compound, symmetry, system, measured, method, remark, VBM depth below vacuum [eV]
ordered Ge0.75Sn0.25 (10-10), P-3m1, "10.8 Å slab, dangling bonds saturated with H", -, GGA-PBEsol, -, 4.28
AlGaNP (11-20), P3m1, t_film = 3.5 Å, -, WC, -, 5.55
IrNa4O4 (001), I4/m, t_film = 9.5 Å, -, GGA-PBE, doubtful, 3.65
orthorhombic dicalcium germanide (010), -, t_film = 7.2 Å, -, HSE, -, 3.37
Al3AsSb2 (010), Imm2, t_film = 6.4 Å, -, HSE, -, 5.62
rock-salt lead monotelluride (001), Fm-3m, t_film = 12.9 Å, PbTe (Fm-3m): ionisation energy 5 eV (photoemission threshold), PW91, "doubtful: the k-points may have missed a band edge, or a crossing of bands", 4.50
cubic dilithium sulfide (111), -, t_film = 16.5 Å, -, GGA-PBE, -, 4.63
GeSi2N4 (010), P21/m, t_film = 4.4 Å, -, PBE+D3(BJ), -, 5.94
ordered W0.5Mo0.5S1.25Se0.75, Cm, "two-dimensional crystal, 1L", -, HSE06@PBE, doubtful, 5.61
CdPb2S2Se (10-10), P-3m1, t_film = 7.1 Å, -, PW91, -, 5.07
ZrSi3O8 (100), Cmmm, t_film = 9.1 Å, -, GGA-PBEsol, -, 6.85
YF3, Pnma, "(010) surface, 10.4 Å film", -, GGA-PBE, -, 9.13
cadmium dichloride (CdCl2), -, "point defect In_Cd in a sheet, 8.33% In-doped", -, GGA-PBEsol, -, 5.28
Cd2Zn3S5, R3m, "(11-20) surface, 7.8 Å film", -, GGA-PBEsol, -, 6.14
Al2GaSb3 (11-20), P3m1, t_film = 4.4 Å, -, GGA-PBE, -, 5.02
wurtzite aluminium nitride (11-20), -, t_film = 4.7 Å, "AlN (P63mc): ionisation energy 9.5 eV (air-exposed epitaxial film, unchanged after sputter and anneal, synchrotron ARUPS)", vdW-DF-C09, -, 5.48